DFT results

According to TASK, Cd2ZnSeTe2 (I-4m2, #119) has an effective mass of electrons of 0.14 m₀.
At the r2SCAN level, BaSrSn2O4 (Pmm2, #25) (remark: doubtful) shows an effective mass of electrons of 0.81 m₀.
At the r2SCAN level, SnGeSe4 (P-42c, #112) shows an effective mass of electrons of 0.19 m₀.
According to PBEsol, Sr2YScAg2S2Se4 (C2/m, #12) has an effective mass of electrons of 0.75 m₀.
At the PBEsol level, ZnIn2SeS3 (Cm) shows an effective mass of electrons of 0.16 m₀.
At the PBEsol level, CdIn4P4Se (R3m, #160) shows an effective mass of electrons of 0.04 m₀.
According to r2SCAN, NaLi3Mn2Br4Cl4 (Pm, #6) (remark: doubtful) has an effective mass of electrons of 1.86 m₀.
According to PBEsol, K3RbAl4As4O2 (P1, #1) (remark: doubtful) has an effective mass of electrons of 0.21 m₀.
According to r2SCAN, Ag3VS3Se (R3m, #160) (remark: doubtful) has an effective mass of electrons of 4.07 m₀.
At the r2SCAN level, Pd2OCl2 (I41/amd, #141) shows an effective mass of electrons of 1.31 m₀.
According to HSEsol, Al2CO (I-42d, #122) has an effective mass of electrons of 0.36 m₀.
According to HLE17, Mg4ZnS4Se (Cm) has an effective mass of electrons of 0.28 m₀.
According to LDA, As2O3 (C2, #5) has an effective mass of electrons of 1.34 m₀.
According to MS2, Sn3TeO4Br2 (Amm2, #38) has an effective mass of electrons of 0.32 m₀.
At the LDA level, a sheet of CoAsO4 (C2/m) (4 layers) shows an effective mass of electrons of 0.81 m₀.
At the LDA level, a sheet of CdCl2 (R-3m, #166) (1-layer) shows an effective mass of electrons of 0.44 m₀.
According to r2SCAN, MgCdS2 (Cm, #8) has an effective mass of electrons of 0.24 m₀.
At the rVV10 level, a sheet of MoSSe (R3m) (4 layers) (remark: doubtful) shows an effective mass of electrons of 0.77 m₀.
According to M06-SX, B4PN3 (Imm2, #44) has an effective mass of electrons of 0.41 m₀.
According to r2SCAN, TaNbSbO7F (Amm2, #38) has an effective mass of electrons of 0.34 m₀.
According to LDA, NaLiMn2Cl6 (R3, #146) has an effective mass of electrons of 4.90 m₀.
At the AM05 level, Sr2LaLuF10 (C2, #5) (remark: doubtful) shows an effective mass of electrons of 4.91 m₀.
At the MS0 level, B2NP (Pmn21) shows an effective mass of electrons of 0.70 m₀.
According to r2SCAN+D3(BJ)-ATM, W2Mo3S2Se8 (Cm, #8) (remark: doubtful) has an effective mass of electrons of 0.67 m₀.
According to r2SCAN, Ga2AlAsS3 (Cm) (remark: doubtful) has an effective mass of electrons of 0.30 m₀.
According to HISS, Cd5S2Se2Te (Cm, #8) has an effective mass of electrons of 0.14 m₀.
At the r2SCAN+D3(BJ) level, a sheet of MgCd2Cl6 (C2/m, #12) (thickness of 3 layers) shows an effective mass of electrons of 0.44 m₀.
At the r2SCAN level, KPbBi (P63mc) shows an effective mass of electrons of 0.23 m₀.
At the r2SCAN level, InGa3AlP4Sb (Pm, #6) (remark: doubtful: the gap is so narrow that the bands may be inverted) shows an effective mass of electrons of 0.13 m₀.
At the HSE06 level, Ga4NbVP2O16 (I-4, #82) (remark: doubtful) shows an effective mass of electrons of 6.33 m₀.
According to r2SCAN+rVV10, HfZr2S3Se3 (R3, #146) has an effective mass of electrons of 0.60 m₀.
According to LDA, CaTlInPbBr6 (R3, #146) (remark: doubtful) has an effective mass of electrons of 1.13 m₀.